r²SCAN predicts that an interstitial Li atom in wolframite-type ScTaO₄ [P2/c, monoclinic] (remark: may include the filling of a band) has an interstitial lithium binding energy of -0.36 eV and an insertion voltage for a single Li atom of -0.36 V.
r²SCAN gives interstitial Li in BaIn2 [Imma] an interstitial lithium binding energy of -0.89 eV, an insertion voltage for a single Li atom of -0.89 V, a ΔV on adding one Li atom of 27.8 Å3 and a M_tot(host cell + one Li atom) − M_tot(host cell) of 0.00 μ_B.